Calculated properties

orthorhombic gallium(III) sulfide (Cmc2₁, No. 36), temperature: 600 K; r²SCAN+rVV10; wavenumber below which modes carry 50% of the heat in a polycrystal with 100 nm grains 48 cm⁻¹; wavenumber below which modes carry 90% of the heat in a polycrystal with 100 nm grains 148 cm⁻¹